Computed values

r²SCAN ΔSCF on r²SCAN+rVV10 geometries run on bare CoSi2(111) slab whose topmost trilayer is Si–Co–Si, surface Co atom (bonded to 7 Si, and to Si of the adsorbate; 0.6 Å below the adsorbate-free surface's top heavy atom) beside intact adsorbed SiH2, adsorption density 0.91 nm⁻² (remark: its lab check passed, but had no case like this; its calibration, in a metal, may not carry over) finished: Co 2p3/2 binding energy (referenced to the Fermi level, calibrated to one measured line) = 778.44 eV
r²SCAN ΔSCF on r²SCAN+rVV10 geometries run on bare Co(0001), surface Co atom (bonded to 9 Co, and to C of the adsorbate; 0.1 Å above the adsorbate-free surface's top heavy atom; one of 3 alike) beside intact adsorbed benzene, coverage 1.19 per nm² (remark: its lab check passed, but had no case like this; its calibration, in a metal, may not carry over; about the mean of a spin-split line) finished: Co 2p3/2 binding energy (referenced to the Fermi level, calibrated to one measured line) = 778.39 eV